Simulation summary

Task: estimate the optPBE-vdW result for a (101)-oriented W4Pt5Cu surface [P4/mmm] (film thickness 10.8 Å).
Answer: DOS near E_F (about ±0.2 eV) 0.749 states/eV per atom

Q: What does HSE give for a (110) film of Ti3WIr2 (around 9 Å thick, {110} surface in the parent cubic setting)?
A: The DOS near E_F (about ±0.2 eV) is 0.610 states/eV per atom.

Task: estimate the HSE result for a (11-20)-oriented SrZn3 surface [R-3m] (film thickness 6.5 Å).
Answer: DOS near E_F (about ±0.2 eV) 0.503 states/eV per atom

Task: estimate the HSE result for a (100)-oriented Pd2Au2Bi surface [P4/mbm] (film thickness 10.8 Å).
Answer: DOS near E_F (about ±0.2 eV) 0.373 states/eV per atom